DFT results

compound	system	functional	remark	q_Ga from Bader analysis, averaged over surface Ga with 1 bonded added Cl, after modification [e]	mean interatomic distance along intact Ga–O back bonds in the modified surface, for surface Ga binding 1 added Cl [angstrom]
a rearranged form of bare β-Ga2O3(010), after adsorbing 10.2 HCl per nm²	1.37 nm² cell	r²SCAN+rVV10	a rebuilt layer, which a real surface needn't reach	1.95	1.963